Computed values

When the reaction O-H* + Hf(OtBu)4 → O-Hf(OtBu)3* + tBuOH (Hf(OtBu)4 = tetrakis(tert-butoxo)hafnium) at a full inhibitor layer of trimethoxy(propyl)silane (bound by Si(nPr)(OMe)3 + H* → SiC5H13O2* + CH4O; 2.8 per nm²), less one molecule per cell, on a-SiO<sub>2</sub> with a surface OH coverage of 4.1 per nm² (surface cell area 1.45 nm²) is calculated with ωB97M-V//r2SCAN+rVV10 (remark: not checked against measurements; one patch of a glass that a learned potential made; the slab has a lower form), the TS energy relative to separated reactants is 0.29 eV, the reaction energy from the separated reactants to the adsorbed products is -0.18 eV and the E(separated products) − E(separated reactants) is 0.18 eV.

When the reaction Mo(cht)(CO)3 → Mo(cht)(CO)2* + CO* (Mo(cht)(CO)3 = tricarbonyl(cycloheptatriene)molybdenum) at a full inhibitor layer of trimethoxy(propyl)silane (bound by Si(nPr)(OMe)3 → SiC5H13O2* + CH2O* + ½ H2; 2.0 per nm²) on bare W(110) slab (surface cell area 1.48 nm²) is calculated with rev-vdW-DF2//r2SCAN+rVV10 (remark: not checked against measurements; from a constrained structure, not a true saddle; the inhibitors move aside, over an unknown barrier), the TS energy relative to separated reactants is 0.59 eV, the reaction barrier from the adsorbed state is 1.37 eV and the ΔE<sub>TS</sub> = E<sub>TS</sub>(with inhibitor) − E<sub>TS</sub>(without inhibitor), best site on each surface is 5.81 eV.

When the reaction HfCp(NMe2)3 → Hf(C5H5)(NMe2)2* + NMe2* (HfCp(NMe2)3 = (cyclopentadienyl)tris(dimethylamido)hafnium) at a full inhibitor layer of trimethoxy(propyl)silane (bound by Si(nPr)(OMe)3 → SiC6H15O3* + ½ H2; 1.9 per nm²) on bare Ru(0001) slab (surface cell area 1.57 nm²) is calculated with r2SCAN+rVV10 (remark: not checked against measurements; the inhibitors move aside, over an unknown barrier), the TS energy relative to separated reactants is 2.03 eV, the reaction barrier from the adsorbed state is 2.82 eV and the ΔE<sub>TS</sub> = E<sub>TS</sub>(with inhibitor) − E<sub>TS</sub>(without inhibitor), best site on each surface is 4.52 eV.

When the etch step (*N)2SiF2 + HF(g) + MeOH(g) → (*N)SiF3 + *NH + CH3OH(g) (HF breaking the Si-N back bond, with MeOH as the proton's relay; once the site has reacted with 1 HF; the site also has a dative bond to *NH2) on (0001) face of beta-Si<sub>3</sub>N<sub>4</sub> carrying 6.0 NH<sub>2</sub> and 6.0 NH groups per square nanometer (cell area 1.50 nm²) is calculated with r2SCAN+rVV10 (remark: this method missed its lab check on barriers; a lower path may exist), the barrier height relative to the separated reactants is -0.27 eV and the reverse activation energy relative to the adsorbed products is 1.00 eV.

We ran rev-vdW-DF2//r2SCAN+rVV10 on the reaction [C4H9S]* + Mo(CO)6 → [C4H9S]Mo(CO)5* + CO at a full inhibitor layer of butanethiol (bound by BuSH → C4H9S* + ½ H2; 5.9 per nm²), less one molecule per cell, on bare Mo(110) (1.54 nm² cell) (remark: not checked against measurements; from a constrained structure, not a true saddle) and found that its TS energy relative to separated reactants is 2.23 eV and its reaction barrier from the adsorbed state is 2.49 eV.

We ran r2SCAN+rVV10 on the reaction Al-O + H2O → Al-OH + H-O of one molecule with one Al-O bond in non-crystalline MgAl<sub>2</sub>O<sub>4</sub> (single site picked for low TS energy, d(Al–O) = 1.84 Å, attacked Al coordination 5 O, leaving O coordination 2 Al + 1 Mg, angles to the bond at that O = 94°, 141°) (remark: barely checked against measurements; a learned potential made the glass; other bonds change too; probably about 0.2 eV too low, to judge by coupled cluster on molecules; the search is unsure in glasses with a metal; leaves out any barrier to the bond's final parting) and found that its energy of the transition state with respect to the separated reactants (free molecule and glass) is -0.17 eV.

When the reaction O-[C4H12NSi]* + Hf(OtBu)4 → O-Hf(OtBu)3* + [C4H12NSi]OtBu (Hf(OtBu)4 = tetrakis(tert-butoxo)hafnium) at a full inhibitor layer of bis(dimethylamino)dimethylsilane (bound by SiMe2(NMe2)2 + H* → SiC4H12N* + C2H7N; 1.7 per nm²), less one molecule per cell, on a-HfO<sub>2</sub> with a surface OH coverage of 6.7 per nm² (surface cell area 1.19 nm²) is calculated with rev-vdW-DF2//r2SCAN+rVV10 (remark: not checked against measurements; from a constrained structure, not a true saddle; one patch of a glass that a learned potential made), the TS energy relative to separated reactants is 0.25 eV.

We ran rev-vdW-DF2//r2SCAN+rVV10 on the reaction Hf(NMe2)4 → Hf(NMe2)3* + NMe2* (Hf(NMe2)4 = tetrakis(dimethylamido)hafnium) at a full inhibitor layer of pyrrole (bound by pyrrole → C4H4N* + ½ H2; 4.0 per nm²), less one molecule per cell, on bare Cu(111) slab (surface cell area 1.48 nm²) (remark: not checked against measurements; from a constrained structure, not a true saddle; the inhibitors move aside, over an unknown barrier) and found that its TS energy relative to separated reactants is -0.61 eV and its reaction barrier from the adsorbed state is 0.36 eV.

When the reaction [C4H9O3P]H* + MoCl5 → [C4H9O3P]MoCl4* + HCl at a full inhibitor layer of butylphosphonic acid (bound by BuPO3H2 + OH* → PC4H10O3* + H2O; 5.4 per nm²) on amorphous Al2O3 with 7.2 OH per nm² (1.11 nm² cell) is calculated with optB88-vdW//r2SCAN+rVV10 (remark: not checked against measurements; from a constrained structure, not a true saddle; one patch of a glass that a learned potential made; the reference layer relaxed to a lower form; the slab has a lower form; the true top may be higher), the TS energy relative to separated reactants is 0.90 eV and the reaction barrier from the adsorbed state is 1.59 eV.

We ran optB88-vdW//r2SCAN+rVV10 on the reaction Ru(EtCp)(dmpd) → Ru(dmpd)* + EtCp* (Ru(EtCp)(dmpd) = (2,4-dimethylpentadienyl)(ethylcyclopentadienyl)ruthenium) at a full inhibitor layer of pyridine (bound by pyridine → C5H4N* + ½ H2; 4.5 per nm²), less one molecule per cell, on bare TiN(100) surface (surface cell area 1.78 nm²) (remark: not checked against measurements; from a constrained structure, not a true saddle) and found that its TS energy relative to separated reactants is 5.42 eV and its ΔE<sub>TS</sub> = E<sub>TS</sub>(with inhibitor) − E<sub>TS</sub>(without inhibitor), best site on each surface is 5.23 eV.